{"formula": "thermal ALD of NiSi on Ni/Si-terminated NiSi(111) from Ni(CH2CHCH2)2, then SiHCl3, then H2", "case": "doses: 10 Pa for 2 s then 100 Pa for 10 s then 100 Pa for 10 s, with 5 s purges", "xc": "a mean-field microkinetic model on RPBE//rev-vdW-DF2 (worse than guessing on published processes)", "remark": "this model missed its lab check; growth from the precursor alone may be false; the model has no sink for the precursor's carbon, so any that stays limits growth; no growth of NiSi; that may be false, as this functional puts deposition too far uphill", "net Ni growth per cycle at 100 °C [atoms/nm²]": 0.00, "net Si growth per cycle at 100 °C [atoms/nm²]": 0.00}
{"formula": "extra H atom at an interstitial site near the amorphous Al2O3/amorphous SiO2 interface", "case": "site in a-SiO2 at 1.5 Å from interface no. 2, bound to 1 O in the +1 state and to 1 Al in the -1 state", "xc": "DFT-r2SCAN", "remark": "one site in one model; one charge is only metastable; the same calculation in HSE06 missed its lab check", "Fermi level above the amorphous Al2O3 VBM at which charge states +1 and 0 have equal formation energy [eV]": 4.64}
{"formula": "Mo", "sg": "Im-3m", "case": "Hf at a substitutional site (Hf_Mo)", "xc": "DFT-r2SCAN", "ΔV_rel, 216-site supercell [Å^3]": 4.2, "distance from the point-defect atom to the closest molybdenum atom [Å]": 2.78, "Bader charge of the Hf defect atom [e]": 1.18}
{"formula": "amorphous Ga2O3", "case": "O atom (neighbours Ga at 1.77 Å (which has 4 O), Ga at 1.94 Å (3 O), Ga at 1.95 Å (6 O); 3.23 Å from the defect) at an O vacancy (charge 0; the missing O was bonded to 3 Ga; nearest metals Ga at 1.7 Å, Ga at 1.9 Å, Ga at 3.1 Å, Ga at 3.2 Å and Ga at 3.7 Å), 1 eV broadening, energy scale calibrated to ZnO's measured peak", "xc": "LAK with a full core hole on r²SCAN geometries", "remark": "not checked against measurements; a learned potential made the glass; includes a lasting rearrangement of the glass", "oxygen K-edge photoabsorption cross section at peak 1 of 3 [Mb]": 0.84, "O K-edge absorption cross section at the 2nd of 3 peaks [Mb]": 1.08, "peak absorption cross section σ_peak at the oxygen K edge (3rd peak out of 3) [Mb]": 0.41}
{"formula": "one Mo solute atom at a substitutional site 1.9 Å under the FM Co(0001) surface", "xc": "BEEF-vdW on rescaled rev-vdW-DF2 geometries", "remark": "the same calculation in rev-vdW-DF2 missed its lab check on pure metals", "Mo_Co defect formation energy (μ_Mo from solid Mo, μ_Co from ferromagnetic bulk Co) [eV]": 0.77, "segregation energy ΔE_seg referenced to a like site 4.0 Å beneath the surface (negative values favour this site) [eV]": -0.02}
{"formula": "bare W(110)", "case": "HCOOH adsorbed, 1.13 nm² cell, gas at 10 Pa", "xc": "transition-state theory on r²SCAN+rVV10", "log10 θ_mol,eq (fractional, non-reactive) at 250 °C": 0.0}
{"formula": "β-phase Si3N4(0001) with surface group densities of 6.0 nm⁻² (NH2) and 6.0 nm⁻² (NH)", "case": "reaction N-H* + SiPh(OMe)3 → N-SiPh(OMe)2* + MeOH (first ligand exchange), surface supercell of 1.50 nm²", "xc": "ωB97M-V//r²SCAN+rVV10", "remark": "r2SCAN+rVV10 missed its lab check on barriers; a higher saddle may lie on the way", "forward reaction barrier from the adsorbed state [eV]": 1.18, "ETS − E(separated reactants) [eV]": 0.38, "Eb,rev referenced to the adsorbed products [eV]": 1.06, "overall kinetic barrier for reaction and desorption (largest cumulative climb between any state and a later one) [eV]": 1.18}
{"formula": "non-crystalline Al2O3", "case": "one N2 molecule, diffusion bottleneck in a single cell, its center 1.42 Å from the closest atom of the guest-free glass, closest contact d(N–Al) = 1.99 Å", "xc": "r²SCAN+rVV10", "remark": "not checked against measurements; a learned potential made the glass; bonds of the glass change; for the intact gas, which may also react with the glass; one of the path's saddles is unconfirmed, so the barrier may be too low; a lower path may be missing", "energy barrier for permeation from the gas phase to the highest saddle point on the most favourable path through the glass [eV]": 4.38, "diffusion energy barrier ΔE_diff (top of the easiest pathway through the glass, with the lowest-energy site as zero) [eV]": 2.99, "zero-point energy correction to the permeation barrier [eV]": 0.10}
{"formula": "carbon-doped oxide (SiCOH) with two CH3 for every three Si (amorphous Si27C18O45H54 model)", "case": "reaction Si-O + HCl → Si-Cl + H-O of one molecule with one Si-O bond, for one representative 1.62 Å Si–O bond, attacked Si coordinated by 4 O, leaving O by 2 Si, Si–O–Si angle 145°", "xc": "PBE0-D3(BJ) on r²SCAN+rVV10 geometries", "remark": "the same calculation in r2SCAN+rVV10 missed its lab check on reaction energies; the glass is a bond-switching model", "ΔE_rxn (vs. free molecule + empty glass, negative = favourable) [eV]": 0.52}
{"formula": "TiSi", "sg": "Pnma", "case": "vacancies created by randomly removing Si atoms, 24% of Si sites, equivalent to 12.0 per 100 total lattice sites, no thermal vibrations, isotropic average", "xc": "LDA + Kubo-Greenwood on PBEsol geometries", "remark": "not checked against measurements; may be somewhat high, as the method gives the perfect crystal a resistivity too; the host has few or slow carriers, so it may be off severalfold; the lattice partly rebuilt itself on relaxing; a cell changed shape, which a film might not allow; not fully relaxed", "residual resistivity ρ0 [μΩ·cm]": 178, "ratio of residual resistivity ρ0 to defect content [μΩ cm per % of sites]": 15}
{"formula": "zinc blende InP", "sg": "F-43m", "case": "vacancy–H defect pair (V_In–H_i), lowest-energy structure taken separately for each charge", "xc": "DD-r²SCAN", "relaxation volume for q = -2, EF at the VBM [Å^3]": -13.2, "relaxation volume in charge state -2 with the Fermi level at the conduction band minimum [Å^3]": -41.3, "dE_f/dε_∥ ((001) biaxial strain, tension positive, charge state -2, EF = E_VBM) [meV/%]": 53, "strain derivative of the defect formation energy for uniaxial stress along [110] (tensile strain positive), charge state -2, EF at the VBM, minimum over defect orientations [meV/%]": 19, "max ∂E_form/∂ε for [110] uniaxial stress, tension positive, maximum taken over orientations, charge state q = -2, εF = VBM [meV/%]": 34}
{"formula": "zinc blende GaAs", "case": "O incorporated on the As sublattice (O_As), defect charge -1, O in a relaxed off-site position, scattering by free carriers excluded, 1e20 defects per cm³", "xc": "r²SCAN + T-matrix and Boltzmann transport", "remark": "this method missed its lab check on dopants that give free carriers; rough, as a distortion around the defect is nearly unstable", "lattice thermal conductivity at room temperature with defect scattering from the mass difference only [W m⁻¹ K⁻¹]": 36.6}